Simulation summary

| formula | symmetry | functional | cell parameter a [angstrom] | lattice parameter c [angstrom] |
|---|---|---|---|---|
| ScHfIr₂ | P4/mmm | r²SCAN | 3.131 | 6.952 |